DFT results

Crystal  System  Theory  Remark  Result
a shorted capacitor of tetragonal (P4mm) PbTiO3 (001) between Al(001) electrodes  17 cation planes thick, ending in PbO, fcc Al strained to fit the film, abrupt single-domain model  PBEsol on r²SCAN+rVV10 geometries  not checked against measurements; sensitive to the k-mesh; a band edge is near the Fermi level in r2SCAN+rVV10, so carriers may spill into the film  internal electric field along the film normal (positive along the polarization) -1.1 MV/cm
one Cu-for-Si substitution 5.1 Å deep in PtSi(011) with Si termination  axes b < a < c  BEEF-vdW on rescaled rev-vdW-DF2 geometries  the same calculation in rev-vdW-DF2 missed its lab check on pure metals  Cu-for-Si substitution energy vs. solid copper and silicon 0.44 eV
initially bare wurtzite ZnO(10-10), after adsorbing 4.5 HBr per nm²  removal of one surface atom as H2O(g), 1.34 nm² cell  r²SCAN+rVV10  not checked against measurements; an upper bound  minimum removal energy over the sites sampled, any ligands coming from the surface 2.17 eV
superlattice extrinsic stacking fault on (1 1 1) with displacement vector 1/3[-1 -1 2] on each of two planes in L12 Al3Lu  -  RPBE  not checked against measurements  stacking fault energy 0.045 J/m²
dissociative electron attachment to gas-phase HfCl4(NH3) producing HfCl4⁻ and NH3  -  ωB97M-V//ωB97X-D3(BJ)  not checked against measurements  thermodynamic threshold energy at 0 K -0.20 eV
the reaction Mo(N(CH3)2)2* + H* → Mo(N(CH3)2)* + HN(CH3)2* on Mo(110)  -  rev-vdW-DF2  the saddle is only one stage's, and another may be higher; DFT didn't follow the whole path  Mo–N distance in the transition state, breaking bond 3.04 Å; N···H distance in the TS geometry (bond making) 1.04 Å; transition-state imaginary-mode wavenumber with immobile slab atoms, sign dropped 100 cm-1; q_ads(TS), net Bader charge -0.30 e; ZPE difference between transition state and initial state 0.13 eV
amorphous indium-zinc oxide (1:1 In:Zn)  In atom (neighbours O at 2.05, 2.09, 2.14, 2.18 and 2.32 Å; nearest metal Zn at 2.99 Å; 2.54 Å from the defect) at an O vacancy (charge +2; the missing O was bonded to 3 In and 1 Zn; nearest metals Zn at 2.1 Å, In at 2.2 Å, In at 2.5 Å, In at 2.7 Å and Zn at 3.4 Å)  LAK on r²SCAN geometries  such values missed their lab check, which had only other elements; a learned potential made the glass  nuclear quadrupole interaction constant C_Q(¹¹⁵In) -258 MHz; quadrupole asymmetry parameter η 0.68
amorphous InGaZnO4 with a low mass density of 5.24 g cm⁻³  Zn atom (bonded to 3 O and 1 H; to 4 O without the defect; 1.71 Å from the defect) at interstitial H (charge -1; as H on metal; nearest metals Zn at 1.6 Å, Zn at 1.7 Å, In at 3.3 Å, Zn at 3.4 Å and Zn at 3.4 Å)  LAK on r²SCAN geometries  such values missed their lab check; a learned potential made the glass; usually not the lowest form at this charge  ⁶⁷Zn quadrupole coupling constant (C_Q) -14.5 MHz